Simulation summary

SrGaNbO5 (C2/c)
functional: r²SCAN
elastic constant (C11): 165 GPa
elastic constant (C12): 73.2 GPa
elastic constant (C13): 71.2 GPa
elastic constant (C22): 251 GPa
elastic constant (C23): 86.8 GPa
elastic constant (C33): 231 GPa

Ta8Nb (I4/mmm)
functional: r²SCAN
elastic constant (C11): 274 GPa
elastic constant (C12): 164 GPa
elastic constant (C13): 164 GPa
elastic constant (C33): 272 GPa
elastic constant (C44): 68.0 GPa
elastic constant (C66): 69.1 GPa

SrCuAl2 (Cmcm)
functional: r²SCAN
elastic constant (C11): 130 GPa
elastic constant (C12): 26.3 GPa
elastic constant (C13): 35.1 GPa
elastic constant (C22): 83.9 GPa
elastic constant (C23): 18.1 GPa
elastic constant (C33): 118 GPa

Ag4GaAl2 (P3m1)
functional: r²SCAN
elastic constant (C11): 135 GPa
elastic constant (C12): 86.8 GPa
elastic constant (C13): 69.3 GPa
elastic constant (C33): 173 GPa
elastic constant (C44): 31.0 GPa
elastic constant (C14): 0.5 GPa

Au8Sn (Immm)
functional: r²SCAN
elastic constant (C11): 149 GPa
elastic constant (C12): 132 GPa
elastic constant (C13): 132 GPa
elastic constant (C22): 159 GPa
elastic constant (C23): 124 GPa
elastic constant (C33): 150 GPa

CaSbF5 (P21/c)
functional: r²SCAN
elastic constant (C44): 30.8 GPa
elastic constant (C55): 10.7 GPa
elastic constant (C66): 55.6 GPa
elastic constant (C15): -14.2 GPa
elastic constant (C25): -3.8 GPa
elastic constant (C35): -17.4 GPa

C7H5AlCl2O2 (P-1)
functional: r²SCAN+rVV10
elastic constant (C44): 4.9 GPa
elastic constant (C55): 2.0 GPa
elastic constant (C66): 4.7 GPa
elastic constant (C14): 0.7 GPa
elastic constant (C15): -0.3 GPa
elastic constant (C16): 2.3 GPa

Ni2Pd3Pt (C2/m)
functional: r²SCAN
elastic constant (C46): 3.6 GPa

Ca2Pt2Al3Sn (Cm)
functional: r²SCAN
elastic constant (C11): 93.6 GPa
elastic constant (C12): 42.2 GPa
elastic constant (C13): 30.5 GPa
elastic constant (C22): 173 GPa
elastic constant (C23): 78.8 GPa
elastic constant (C33): 128 GPa

InPS4 (P-1)
functional: r²SCAN+rVV10
elastic constant (C45): 0.2 GPa
elastic constant (C46): -2.0 GPa
elastic constant (C56): 4.1 GPa

LiCo(SO4)(OH) (P21/c)
functional: r²SCAN+U
elastic constant (C44): 40.5 GPa
elastic constant (C55): 45.8 GPa
elastic constant (C66): 31.4 GPa
elastic constant (C15): 20.4 GPa
elastic constant (C25): 10.8 GPa
elastic constant (C35): 7.0 GPa

Ag5Bi2O6 (P-31m)
functional: r²SCAN
elastic constant (C11): 113 GPa
elastic constant (C12): 91.0 GPa
elastic constant (C13): 84.8 GPa
elastic constant (C33): 180 GPa
elastic constant (C44): 8.0 GPa
elastic constant (C15): -2.2 GPa

MnSeO4 (Cmcm)
functional: r²SCAN+U
elastic constant (C11): 169 GPa
elastic constant (C12): 48.6 GPa
elastic constant (C13): 53.4 GPa
elastic constant (C22): 80.1 GPa
elastic constant (C23): 34.4 GPa
elastic constant (C33): 78.1 GPa

TiVMo (Imma)
functional: r²SCAN
elastic constant (C11): 301 GPa
elastic constant (C12): 137 GPa
elastic constant (C13): 150 GPa
elastic constant (C22): 233 GPa
elastic constant (C23): 151 GPa
elastic constant (C33): 248 GPa

Ag2In2GeS6 (Cc)
functional: r²SCAN
elastic constant (C11): 67.1 GPa
elastic constant (C12): 28.9 GPa
elastic constant (C13): 20.4 GPa
elastic constant (C22): 52.4 GPa
elastic constant (C23): 25.7 GPa
elastic constant (C33): 62.5 GPa

ReP3 (Pnma)
functional: r²SCAN
elastic constant (C44): 169 GPa
elastic constant (C55): 165 GPa
elastic constant (C66): 101 GPa

Sc6P5 (C2/m)
functional: r²SCAN
elastic constant (C11): 162 GPa
elastic constant (C12): 41.5 GPa
elastic constant (C13): 53.3 GPa
elastic constant (C22): 164 GPa
elastic constant (C23): 52.8 GPa
elastic constant (C33): 155 GPa

Ta4CoC2 (Cmcm)
functional: r²SCAN
elastic constant (C11): 435 GPa
elastic constant (C12): 225 GPa
elastic constant (C13): 157 GPa
elastic constant (C22): 395 GPa
elastic constant (C23): 175 GPa
elastic constant (C33): 472 GPa

Sr2Au2Al (C2/m)
functional: r²SCAN
elastic constant (C11): 46.3 GPa
elastic constant (C12): 43.1 GPa
elastic constant (C13): 29.2 GPa
elastic constant (C22): 67.7 GPa
elastic constant (C23): 31.4 GPa
elastic constant (C33): 69.7 GPa

Ca2SiO4 (P21/c)
functional: r²SCAN
elastic constant (C11): 173 GPa
elastic constant (C12): 72.1 GPa
elastic constant (C13): 68.9 GPa
elastic constant (C22): 150 GPa
elastic constant (C23): 72.0 GPa
elastic constant (C33): 127 GPa

LaNi2Ga3 (Cmcm)
functional: r²SCAN
elastic constant (C11): 158 GPa
elastic constant (C12): 83.6 GPa
elastic constant (C13): 68.1 GPa
elastic constant (C22): 189 GPa
elastic constant (C23): 73.1 GPa
elastic constant (C33): 195 GPa

LaY5As6 (C2/m)
functional: r²SCAN+rVV10
elastic constant (C46): 19.2 GPa

Sr2AgF8 (Immm)
functional: r²SCAN
elastic constant (C11): 105 GPa
elastic constant (C12): 33.0 GPa
elastic constant (C13): 45.3 GPa
elastic constant (C22): 115 GPa
elastic constant (C23): 51.2 GPa
elastic constant (C33): 75.3 GPa

Ag2In (C2/c)
functional: r²SCAN
elastic constant (C44): 29.6 GPa
elastic constant (C55): 25.1 GPa
elastic constant (C66): 21.9 GPa
elastic constant (C15): -0.1 GPa
elastic constant (C25): -2.6 GPa
elastic constant (C35): 2.1 GPa